First-principles data

crystal  system  method  remark  result
tetragonal PbTiO3(001) thin film (space group P4mm) with platinum (001) top and bottom electrodes shorted together  17 cation planes thick, ending in PbO, fcc Pt strained to fit the film, abrupt single-domain model, with La in place of all the outermost cations at its top interface, polarized toward the top interface, planes counted from the interface that the polarization points away from  r2SCAN+rVV10  not checked against measurements  DOS at the Fermi level in cation layer 13 0.0012 per eV per cation; DOS at the Fermi level in cation layer 14 0.17 per eV per cation; DOS at the Fermi level in cation layer 15 0.0024 per eV per cation; DOS at the Fermi level in cation layer 16 0.18 per eV per cation; DOS at the Fermi level in cation layer 17 0.12 per eV per cation
tetragonal (P4mm) BaTiO3(001) sandwiched between SrO-terminated SrIrO3(001) electrodes under short-circuit conditions  17 cation planes thick, ending in TiO2, cubic perovskite SrIrO3 strained to fit the film, abrupt single-domain model, planes counted from the interface that the polarization points away from  r2SCAN+rVV10  not checked against measurements  DOS at the Fermi level in cation layer 13 1.9e-05 per eV per cation; DOS at the Fermi level in cation layer 14 6.8e-06 per eV per cation; DOS at the Fermi level in cation layer 15 0.00047 per eV per cation; DOS at the Fermi level in cation layer 16 0.0010 per eV per cation; DOS at the Fermi level in cation layer 17 0.017 per eV per cation
tetragonal (P4mm) PbTiO3(001) sandwiched between SrO-terminated SrRuO3(001) electrodes under short-circuit conditions  21 cation planes thick, ending in TiO2, cubic perovskite SrRuO3 strained to fit the film, abrupt single-domain model, planes counted from the interface that the polarization points away from  r2SCAN+rVV10  not checked against measurements  DOS at the Fermi level in cation layer 13 4.2e-07 per eV per cation; DOS at the Fermi level in cation layer 14 2e-06 per eV per cation; DOS at the Fermi level in cation layer 15 8.6e-06 per eV per cation; DOS at the Fermi level in cation layer 16 1.7e-05 per eV per cation; DOS at the Fermi level in cation layer 17 0.00032 per eV per cation; DOS at the Fermi level in cation layer 18 0.00023 per eV per cation